Simulation summary

Crystal; Symmetry; Method; Result
tetragonal zircon bismuth vanadate(100) surface; -; r2SCAN; ionization energy 7.67 eV
orthorhombic NiO₄Pd₃; Pnnm; r2SCAN+U; theoretical band gap 0.95 eV